DFT results

| formula | space group | observed | theory | remark | formation energy [eV/atom] |
|---|---|---|---|---|---|
| SrPd2GaP | I4mm, no. 107 | - | r2SCAN | - | -0.9 |
| K5CuO4 | C2/m, no. 12 | - | PBEsol | - | -1.0 |
| In2Ga2Te5S | Cm, no. 8 | - | MACE-MPA-0+D3(BJ) (machine-learned potential) | - | -0.3 |
| Y3RuAl3Si2 | P-62m, no. 189 | - | SevenNet-0 (machine-learned potential) | - | -0.7 |
| RaAgSF | P4/nmm | - | MS-PBEl | - | -1.9 |
| CsClF6 | R-3m, no. 166 | - | SCAN+rVV10 | - | -1.4 |
| Hf4CuGaC2 | P-6m2, no. 187 | - | WC | doubtful: it includes the strain energy of another functional's geometry | -0.7 |
| CaAgAl4Ge2 | R-3m, no. 166 | - | PBEsol | - | -0.3 |
| Rb3SbSe4 | I-43m, no. 217 | - | HSE06 | - | -1.0 |
| Ag2TlGaSSe3 | P1, no. 1 | - | PET-OMAD-S (machine-learned potential) | - | -0.3 |
| InAlSe3 | Cc, no. 9 | - | TPSS | doubtful: it includes the strain energy of another functional's geometry | -0.7 |
| GeO2 | I4/m, no. 87 | GeO2 (phase not stated): formation enthalpy = -580 kJ/mol (298 K) | r2SCAN | - | -1.8 |
| SbAsO4 | I41/a, no. 88 | - | WC | - | -1.1 |
| TaNb3AsP3 | Pmm2, no. 25 | - | PBEsol | - | -1.0 |
| Y2PdCdAl4 | Amm2, no. 38 | - | PET-OMat-S (machine-learned potential) | - | -0.5 |
| ZrNb2WP4 | Pmm2 | - | PBEsol | - | -1.0 |
| YNi3Au2 | P6/mmm, no. 191 | - | HSE06 | - | -0.3 |
| AgPbCl3 | Pm, no. 6 | - | SevenNet-0 (machine-learned potential) | - | -0.9 |
| BaMgZn2Ga2 | P-3m1, no. 164 | - | PBEsol | - | -0.3 |
| CaNbNO2 | I4cm, no. 108 | - | r2SCAN | - | -2.5 |
| RbI2 | I4/mmm, no. 139 | - | r2SCAN+D3(BJ)-ATM+SOC | - | -1.4 |
| TaAs2 | P6422, no. 181 | - | RPA@r2SCAN | doubtful: it includes the strain energy of another functional's geometry | -0.1 |
| CsRbAu2O4 | Amm2, no. 38 | - | r2SCAN | - | -0.9 |
| HfTeSe | C2/m, no. 12 | - | HSE06+D3(BJ) | doubtful: it includes the strain energy of another functional's geometry | -1.2 |